DFT results

LaMnGa2 (P4/mmm, tetragonal), under biaxial strain of +1.2% in the (001) plane by DFT-PBEsol -> length of lattice vector a 3.321 Å, c-axis length 6.955 Å, theoretical density 7.215 g cm⁻³, average nearest-neighbor distance 2.786 Å, distance from manganese to the closest atom in its first coordination shell 2.691 Å, longest Mn–X distance (X = first-shell neighbor) 2.691 Å
TiCrAlC (P3m1, trigonal), P3m1-ordered, unlike-pair fraction 33% by MACE-MPA-0 (machine-learned potential) -> cell volume per atom 12.4 Å^3/atom